DFT results

Formula	Case	Functional	Remark	Quadrupole coupling C_Q of ⁷¹Ga [MHz]
amorphous InGaZnO4 (cooled at 270 K/ps)	Ga atom (bonded to 4 O at 1.80 to 1.89 Å) (the higher in coupling of 2 such), defect-free, quenched sample 5	HSE06 on r²SCAN geometries	such values missed their lab check; a learned potential made the glass; the sign means little, as η is near 1	17.9